Q: What does a mean-field microkinetic model on RPBE//rev-vdW-DF2 (worse than guessing on published processes) give for Rh growth on Rh(111) by thermal ALD with sequential exposures to Rh(hexafluoroacetylacetonate)(CO)2 and O2 (doses: 10 Pa for 2 s then 100 Pa for 10 s, with 5 s purges, hfac: hexafluoroacetylacetonate) (remark: this model missed its lab check; the model has no sink for the precursor's carbon, so any that stays limits growth; no growth of Rh, with solid RhO2 favoured; that may be false, as this functional puts deposition too far uphill)?
A: The net Rh growth per cycle at 200 °C is 0.00 atoms/nm² and the net Rh growth per cycle at 300 °C is 0.00 atoms/nm².

Task: estimate the a mean-field microkinetic model on RPBE//rev-vdW-DF2 (worse than guessing on published processes) result for thermal RhSi ALD (first pulse: Rh(C5H5)(CO)2, second pulse: SiH3N(CH3)2, substrate: Si-terminated RhSi(011), prototype: MnP, axes: b < a < c) (doses: 10 Pa for 2 s then 100 Pa for 10 s, with 5 s purges) (remark: this model missed its lab check; the model has no sink for the precursor's carbon, so any that stays limits growth; no growth of RhSi, with solid C favoured; that may be false, as this functional puts deposition too far uphill; not yet steady).
Answer: net Rh growth per cycle at 400 °C 0.024 atoms/nm² and net Si growth per cycle at 400 °C 0.032 atoms/nm²